With DFT (PBEsol), we obtain for a Ni(Ir) center in Hf2MnIr (#123) (1 of 8 replaced) a DOS near E_F (about ±0.4 eV) of 0.509 states/eV per atom.

With r2SCAN meta-GGA, we obtain for a neutral Sn(Ti) center in TiRh2Sn (#139) (supercell size: 32 atoms) (remark: doubtful: the average over energy may be far from the value at the Fermi level itself, and can even change the other way) a DOS near E_F (about ±0.4 eV) of 0.536 states/eV per atom.

With DFT-LDA, we obtain for ZrAuCu (P-6m2) a DOS near E_F (about ±0.4 eV) of 0.630 states/eV per atom.

Calculations on RuPtZnAl (#216) with DFT (PBEsol) yield a DOS near E_F (about ±0.4 eV) of 0.337 states/eV per atom.

With r2SCAN meta-GGA, we obtain for a neutral Rb(i) center in RbNaHgF6 (#149) (supercell size: 27 atoms) (remark: doubtful: the average over energy may be far from the value at the Fermi level itself, and can even change the other way) a DOS near E_F (about ±0.4 eV) of 0.588 states/eV per atom.

Calculations on a neutral Y(i) center in CaYSc2Se4 (#10) (supercell size: 32 atoms) with r2SCAN+SOC yield a DOS near E_F (about ±0.4 eV) of 0.517 states/eV per atom.

Calculations on Ca2CoNiN2 (#136) with DFT (PBEsol) yield a DOS near E_F (about ±0.4 eV) of 0.467 states/eV per atom, a spin polarization P close to the Fermi level of -1.17 % and a largest single-site spin moment (m_max) of 0.591 Bohr magnetons.

Calculations on a Se(Te) center in Y6ZnTe2 (#189) (1 of 6 replaced) with BEEF-vdW yield a DOS near E_F (about ±0.4 eV) of 1.264 states/eV per atom.